gas-phase reaction GaEt → GaH + C2H4 by CCSD(T)//PBE0-D3(BJ) (remark: the same calculation in ωB97M-V missed its lab check; the saddle lies below the separated products) -> single-step barrier height in enthalpy at 298 K 96.2 kJ/mol
gas-phase reaction Te(NMe2)2 + H2O → Te(NMe2)(OH) + HNMe2 by r2SCAN-D4//PBE0-D3(BJ) (remark: not checked against measurements; the barrier from the reactants' complex may be much higher) -> single-step enthalpy barrier at 298 K from separated reactants 16.5 kJ/mol
gas-phase reaction ZnH(OEt) → Zn + EtOH by PBE0-D3(BJ) (remark: not checked against measurements) -> single-step barrier height in enthalpy at 298 K 252.6 kJ/mol, ΔS‡ (298 K, 1 bar), one step 8 J/(mol K)
gas-phase silylation InCp + SiH4 → In(SiH3) + CpH by r2SCAN-D4//ωB97X-D3(BJ) (remark: not checked against measurements) -> singlet TS enthalpy relative to isolated reactants (T = 298 K) 177.1 kJ/mol
the gas-phase reaction TiCpH(NMe2)2 → TiCp(NMe2) + HNMe2 by ωB97M-V//PBE0-D3(BJ) (remark: not checked against measurements; the saddle lies below the separated products; the program warned about an electronic state; the products need a change of spin) -> single-step barrier height in enthalpy at 298 K 162.2 kJ/mol, one-step activation free energy at 298 K and 1 bar 158 kJ/mol, one-step activation free energy at 500 K and 1 bar 158 kJ/mol, one-step activation free energy at 700 K and 1 bar 159 kJ/mol
the gas-phase reaction WF6 + C6H5OH → W(OC6H5)F5 + HF, second reactant: a molecular model of a phenolic hydroxyl; surface modeled: an oxidised carbon mask, or a resist by PW6B95-D3(BJ)//ωB97X-D3(BJ) (remark: not checked against measurements) -> singlet TS enthalpy relative to isolated reactants (T = 298 K) 68.2 kJ/mol
gas-phase reaction Zr(NHtBu)4 → Zr(NH2)(NHtBu)3 + Me2C=CH2 by ωB97M-V//PBE0-D3(BJ) (remark: not checked against measurements) -> single-step barrier height in enthalpy at 298 K 279.9 kJ/mol, one-step activation free energy at 298 K and 1 bar 280 kJ/mol, one-step activation free energy at 500 K and 1 bar 279 kJ/mol, one-step activation free energy at 700 K and 1 bar 279 kJ/mol
gas-phase reaction MoOF4 + C6H5OH → MoO(OC6H5)F3 + HF, second reactant: a molecular model of a phenolic hydroxyl; surface modeled: an oxidised carbon mask, or a resist by r2SCAN-D4//ωB97X-D3(BJ) (remark: not checked against measurements) -> singlet TS enthalpy relative to isolated reactants (T = 298 K) 10.4 kJ/mol
gas-phase proton-transfer reaction Pt(CH2CHCH2)2 + CH3OH → Pt(CH2CHCH2)(CH3O) + CH3CHCH2 by PW6B95-D3(BJ)//ωB97X-D3(BJ) (remark: the same calculation in ωB97M-V missed its lab check on activation energies; the saddle lies below the separated products) -> singlet TS enthalpy relative to isolated reactants (T = 298 K) 65.4 kJ/mol
the gas-phase reaction Al(iBu)3 → AlH(iBu)2 + Me2C=CH2 by ωB97M-V//PBE0-D3(BJ) (remark: this method missed its lab check; the saddle lies below the separated products) -> single-step barrier height in enthalpy at 298 K 106.8 kJ/mol, one-step activation free energy at 298 K and 1 bar 107 kJ/mol, one-step activation free energy at 500 K and 1 bar 105 kJ/mol, one-step activation free energy at 700 K and 1 bar 104 kJ/mol
gas-phase reaction Ta(NEtMe)5 → TaH(NEtMe)4 + MeN=CHMe by ωB97M-V//PBE0-D3(BJ) (remark: not checked against measurements) -> single-step barrier height in enthalpy at 298 K 152.1 kJ/mol, one-step activation free energy at 298 K and 1 bar 156 kJ/mol, one-step activation free energy at 500 K and 1 bar 156 kJ/mol, one-step activation free energy at 700 K and 1 bar 157 kJ/mol
gas-phase reaction MoCl5 + Si(CH3)(OSiH3)3 → Mo(CH3)Cl4 + SiCl(OSiH3)3, second reactant: a molecular model of a methyl; surface modeled: a low-k organosilicate by r2SCAN-D4//ωB97X-D3(BJ) (remark: not checked against measurements) -> activation enthalpy ΔH‡ at 298 K for the doublet pathway from isolated reactants 150.9 kJ/mol
gas-phase reaction Ta(vinyl)Cl4 → TaHCl4 + C2H2 by ωB97M(2)//PBE0-D3(BJ) (remark: not checked against measurements; the saddle lies below the separated products) -> single-step barrier height in enthalpy at 298 K 164.3 kJ/mol
the gas-phase ligand exchange MoO2(acac)2 + AlH3 → MoH(O)2(acac) + AlH2(acac), acac: acetylacetonate by ωB97M-V//ωB97X-D3(BJ) (remark: not checked against measurements) -> singlet TS enthalpy relative to isolated reactants (T = 298 K) -68.4 kJ/mol
gas-phase oxidative addition Ir(EtCp) + H2O → IrH(EtCp)(OH) by PBE0-D3(BJ)//ωB97X-D3(BJ) (remark: the same calculation in ωB97M-V missed its lab check on activation energies; strong spin-orbit coupling is left out) -> enthalpy of activation at 298 K (triplet pathway, from separated reactants) -39.9 kJ/mol
gas-phase reaction Hf(CH3O)3Cp + Si(OH)(NH2)3 → Hf(OSi(NH2)3)(CH3O)3 + CpH, second reactant: a molecular model of a silanol on nitride; surface modeled: silicon nitride by PW6B95-D3(BJ)//ωB97X-D3(BJ) (remark: not checked against measurements; another of the model's groups binds in the highest saddle, which may lie too low) -> singlet TS enthalpy relative to isolated reactants (T = 298 K) 12.8 kJ/mol
gas-phase reaction TaMe5 + H2O → TaMe4(OH) + CH4 by r2SCAN-D4//PBE0-D3(BJ) (remark: not checked against measurements; the barrier from the reactants' complex may be much higher) -> single-step enthalpy barrier at 298 K from separated reactants -2.6 kJ/mol
the gas-phase reaction AlH3(NMe3) + H2O → AlH2(OH)(NMe3) + H2 by CCSD(T)//PBE0-D3(BJ) (remark: not checked against measurements; the barrier from the reactants' complex may be much higher) -> single-step enthalpy barrier at 298 K from separated reactants 34.8 kJ/mol
gas-phase reaction Sc(Me-amd)3 → Sc(CH3NC(CH3)NCH2)(Me-amd) + HMe-amd, HMe-amd: N,N'-dimethylacetamidine, Me-amd: N,N'-dimethylacetamidinate by optB88-vdW//PBE0-D3(BJ) (remark: the same calculation in ωB97M-V missed its lab check on main-group barriers; the saddle lies below the separated products; a bond opens before this saddle, over an unknown barrier) -> activation enthalpy of an individual reaction step at 298 K 173.4 kJ/mol
gas-phase reaction Sb(NEtMe)3 + H2O → Sb(NEtMe)2(OH) + HNEtMe by CCSD(T)//PBE0-D3(BJ) (remark: not checked against measurements; the barrier from the reactants' complex may be much higher) -> single-step enthalpy barrier at 298 K from separated reactants 26.0 kJ/mol
the gas-phase ligand exchange Rh(CH2CHCH2)3 + SiH2Cl2 → Rh(CH2CHCH2)2Cl + SiH2ClCH2CHCH2 by ωB97M-V//ωB97X-D3(BJ) (remark: not checked against measurements; part of the path wasn't followed, so the barrier may be higher) -> singlet TS enthalpy relative to isolated reactants (T = 298 K) 66.2 kJ/mol
gas-phase reaction MoO2Br2 + SiH3NHSiH3 → MoO2(N(SiH3)2)Br + HBr, second reactant: a molecular model of an imide bridge; surface modeled: silicon nitride by r2SCAN-D4//ωB97X-D3(BJ) (remark: not checked against measurements) -> singlet TS enthalpy relative to isolated reactants (T = 298 K) 56.5 kJ/mol
gas-phase reaction PEt3 + NH3 → PEt2(NH2) + C2H6 by CCSD(T)//PBE0-D3(BJ) (remark: not checked against measurements; the barrier from the reactants' complex may be much higher) -> single-step enthalpy barrier at 298 K from separated reactants 291.3 kJ/mol
gas-phase reaction Al(NEt2)3 + H2O → Al(NEt2)2(OH) + HNEt2 by ωB97M-V//PBE0-D3(BJ) (remark: not checked against measurements; the saddle lies below the separated products; the reactants first form a complex; the barrier from the reactants' complex may be much higher) -> single-step enthalpy barrier at 298 K from separated reactants -58.2 kJ/mol, Gibbs free energy of activation at 298 K and 1 bar (one step, relative to separated reactants) -8 kJ/mol, Gibbs free energy of activation at 500 K and 1 bar (one step, relative to separated reactants) 26 kJ/mol, Gibbs free energy of activation at 700 K and 1 bar (one step, relative to separated reactants) 60 kJ/mol
gas-phase reaction InCl3 + H2S → InCl2(SH) + HCl by r2SCAN-D4//PBE0-D3(BJ) (remark: not checked against measurements; the saddle lies below the separated products; the barrier from the reactants' complex may be much higher) -> single-step enthalpy barrier at 298 K from separated reactants -19.8 kJ/mol
gas-phase reaction cyclo[CH2CHCHCH2CHCHCHCH] → cyclo[CHCHCHCHCHCHCHCH] + H2 by ωB97M-V//PBE0-D3(BJ) (remark: this method missed its lab check on main-group barriers) -> activation enthalpy of an individual reaction step at 298 K 304.9 kJ/mol
gas-phase reaction WCp2H2 + HF → WCp2HF + H2 by PBE0-D3(BJ) (remark: not checked against measurements; the barrier from the reactants' complex may be much higher) -> single-step enthalpy barrier at 298 K from separated reactants 169.3 kJ/mol, entropy change from separated reactants to the transition state of one step (298 K, 1 bar) -127 J/(mol K)
gas-phase protolysis SiH3N(CH3)2 + CH3OH → SiH2(N(CH3)2)(OCH3) + H2 by PBE0-D3(BJ)//ωB97X-D3(BJ) (remark: the same calculation in ωB97M-V missed its lab check on activation energies) -> singlet TS enthalpy relative to isolated reactants (T = 298 K) 101.0 kJ/mol
the gas-phase reaction ZnMe(tBu) → ZnHMe + Me2C=CH2 by ωB97M(2)//PBE0-D3(BJ) (remark: not checked against measurements) -> single-step barrier height in enthalpy at 298 K 198.4 kJ/mol
exchange reaction NbCl5(g) + Si2H6(g) → NbHCl4(g) + SiH3SiH2Cl(g) by ωB97M-V//ωB97X-D3(BJ) (remark: not checked against measurements) -> singlet TS enthalpy relative to isolated reactants (T = 298 K) 65.2 kJ/mol
gas-phase CH4 activation by RhCl(PF3) through oxidative addition to yield RhH(CH3)Cl(PF3) by PW6B95-D3(BJ)//ωB97X-D3(BJ) (remark: the same calculation in ωB97M-V missed its lab check on activation energies) -> singlet TS enthalpy relative to isolated reactants (T = 298 K) 7.7 kJ/mol
gas-phase reaction Cu(iPr-amd) → CuH + CH3CH(CH3)NC(CH3)NC(CH3)CH3, iPr-amd: N,N'-diisopropylacetamidinate by ωB97M(2)//PBE0-D3(BJ) (remark: the same calculation in ωB97M-V missed its lab check on main-group barriers; the saddle lies below the separated products) -> activation enthalpy of an individual reaction step at 298 K 55.1 kJ/mol